DFT results

formula; case; theory; smallest-magnitude principal value of the ¹⁷O hyperfine tensor [MHz]; principal component of A(¹⁷O) with the second-largest magnitude [MHz]; ¹⁷O principal hyperfine coupling constant (largest in magnitude) [MHz]; core-polarization contribution to the ¹⁷O isotropic hyperfine coupling constant [MHz]
m-hafnium oxide; oxygen-site vacancy neighboring a scandium dopant on a hafnium site, charge +2, spin 1/2, on the O site with 3 Hf at a mean 2.08 Å, about C1 symmetry, nucleus: O with 3 Hf at 2.04 to 2.19 Å, 2.56 Å from the atom with the most spin; HSE06 hybrid DFT; -2.53; -3.09; -53.5; 14.3